Computed values

When tetragonal Ti₃Pt₃Ge₂C (I-4m2, no. 119) is calculated with DFT (PBEsol), the elastic-constant Debye temperature T_D is 260.7 K.
When SrLaYAg (P4mm) is calculated with DFT (PBEsol), the elastic-constant Debye temperature T_D is 182.2 K.
We ran DFT (PBEsol) on monoclinic ordered Rb₂Te₀.₅Se₀.₅S₂ (Cm, no. 8) and found that its elastic-constant Debye temperature T_D is 182.2 K.
When CaAgSb (P63mc) is calculated with r2SCAN meta-GGA, the elastic-constant Debye temperature T_D is 258.8 K.
When monoclinic ordered Sn₀.₂Ge₀.₈Se₀.₄Te₀.₆ (Cm, no. 8) is calculated with DFT (PBEsol), the elastic-constant Debye temperature T_D is 242.3 K.
We ran SevenNet-l3i5 (machine-learned potential) on triclinic K₆B₂Sb₃As (P1, no. 1) and found that its elastic-constant Debye temperature T_D is 126.9 K.
We ran DFT (PBEsol) on tetragonal BeNaAgSiSe₄ (I-4, no. 82) and found that its elastic-constant Debye temperature T_D is 199.9 K.
When tetragonal ZrAl₂Ga (I4/mmm, no. 139) is calculated with HSE06 hybrid DFT, the elastic-constant Debye temperature T_D is 526.4 K.
When tetragonal Zr₅GeTa₂C₂ (I4/mmm, no. 139) is calculated with PET-MAD-S 1.6 (machine-learned potential), the elastic-constant Debye temperature T_D is 351.1 K.
Experiment gives Mo2B (I4/mcm) a Debye temperature of 478 K (calorimetric, low-temperature specific heat). We ran DFT (PBEsol) on trigonal Mo₂B (P-31m, no. 162) and found that its elastic-constant Debye temperature T_D is 559.6 K.
We ran PET-OMat-S (machine-learned potential) on TiNi2Al9 (P-1) and found that its elastic-constant Debye temperature T_D is 471.9 K.
We ran DFT (PBEsol) on orthorhombic MoPd₃ (Pmmn, no. 59) and found that its elastic-constant Debye temperature T_D is 376.5 K.
When orthorhombic Ga₃BP₄ (Amm2, no. 38) is calculated with GFN1-xTB (tight binding), the elastic-constant Debye temperature T_D is 408.3 K.
When α-CdSO₄ (8 GPa) is calculated with r2SCAN meta-GGA, the elastic-constant Debye temperature T_D is 397.4 K.
When rhombohedral Sc₂SbTe (R-3m, no. 166) is calculated with DFT (PBEsol), the elastic-constant Debye temperature T_D is 295.6 K.
When Pb2GeSn (P-4m2) is calculated with DFT (PBEsol), the elastic-constant Debye temperature T_D is 151.9 K.
We ran HSE06 hybrid DFT on trigonal AuMgBi (P3m1, no. 156) and found that its elastic-constant Debye temperature T_D is 92.74 K.
When tetragonal ZrRh₂Li (P4/mmm, no. 123) is calculated with DFT (PBEsol), the elastic-constant Debye temperature T_D is 369.6 K.
When monoclinic KZrSbO₅ (C2/c, no. 15) is calculated with DFT (PBEsol), the elastic-constant Debye temperature T_D is 350.9 K.
We ran PET-OMAD-S (machine-learned potential) on monoclinic Be₂TeO (Cm, no. 8) and found that its elastic-constant Debye temperature T_D is 347.9 K.
Experimentally, Ir (fcc) has a Debye temperature of 420 K (approximate). We ran PET-OMAD-S (machine-learned potential) on hcp Ir (P6₃/mmc, no. 194) and found that its elastic-constant Debye temperature T_D is 385.7 K.
When MgCd4ZnSe6 (P3m1) is calculated with DFT (PBEsol), the elastic-constant Debye temperature T_D is 195.4 K.
When orthorhombic NbMoCuAl₅ (Pmm2, no. 25) is calculated with DFT (PBEsol), the elastic-constant Debye temperature T_D is 571.4 K.
We ran DFT (PBEsol) on orthorhombic Nb₄VN₅ (Amm2, no. 38) and found that its elastic-constant Debye temperature T_D is 811.2 K.